First-principles data

A neutral As vacancy (site 4 of 5) in InAl7PAs7 in Cm (32-atom cell, from the pure elements) was studied in r²SCAN, where its formation enthalpy equals 4.40 eV.
Within LDA, a neutral Sn-on-Y antisite defect in Y$_{4}$Sn$_{3}$ in I$\bar{4}$3d (in the yttrium-rich limit, using a cell of 28 atoms) (remark: doubtful: it includes the strain energy of another functional's geometry) is found to have a formation enthalpy of 3.86 eV.
A neutral Ir vacancy (site 3 of 3) in Ir3NiSi2 in P-4m2 (24-atom cell, from the pure elements) was studied in HSE06 (remark: doubtful: it includes the strain energy of another functional's geometry), where its formation enthalpy equals 2.13 eV.
A neutral As-on-Ga antisite defect (site 4 of 4) in InGa$_{4}$AsSb$_{4}$ in Cm (30-atom supercell, referenced to the pure elements) was studied in r²SCAN (remark: doubtful), where its formation enthalpy equals 1.49 eV.
A neutral Ir vacancy (site 3 of 4) in Sc2ZrIr9 in P4/mmm (24-atom cell, from the pure elements) was studied in PET-OMAD-S (machine-learned potential), where its formation enthalpy equals 2.19 eV.
A neutral zinc vacancy (V_Zn) in ZnB2CrO6 in R-3, #148 (40-atom cell, from the pure elements) was studied in r²SCAN, where its formation enthalpy equals 5.48 eV.
Within rev-vdW-DF2, a neutral Au-on-In antisite defect (10-fold site) in AuAg$_{4}$In$_{7}$ in Amm2 (24-atom supercell, referenced to the pure elements) (remark: doubtful: it includes the strain energy of another functional's geometry) is found to have a formation enthalpy of -0.07 eV.
Within LAK, neutral interstitial K in K$_{4}$OBr$_{2}$ in I4/mmm (35-atom supercell, referenced to the pure elements) (remark: doubtful: it includes the strain energy of another functional's geometry) is found to have a formation enthalpy of 1.16 eV.